Computed values

- HfO2 (Pca21), vacancy of O, on the O site with 4 Hf neighbours at a mean 2.18 Å, net spin 0 μB at charge +2 and 1 μB at charge +1, in a metastable form at charge +1: r2SCAN (remark: such values missed their lab check) emission width at 0 K (electron capture at charge +2) 0.46 eV, emission width at 0 K (hole capture at charge +1) 0.47 eV
- 4H-silicon carbide, Tc incorporated on the Si sublattice (Tc_Si), on the quasi-cubic site of Si, net spin 2 μB at charge +1 and 1 μB at charge 0: DD-r2SCAN (remark: such values missed their lab check) emission width at 0 K (electron capture at charge +1) 0.32 eV, emission width at 0 K (hole capture at charge 0) 0.33 eV
- β-silicon nitride, native N interstitial (N_i), net spin 1 μB at charge -2 and 0 μB at charge -3, in a metastable form at charge -3: HISS (remark: one charge is never the lowest (negative U); such values missed their lab check) emission width at 0 K (hole capture at charge -3) 0.72 eV